Computed values

Within PBEsol, Mg3Cd2HgSe6 (P3m1) is found to have a bulk modulus of 50 GPa.
Within PET-MAD-S 1.6 (machine-learned potential), NaHSe (Ama2) is found to have a bulk modulus of 13 GPa.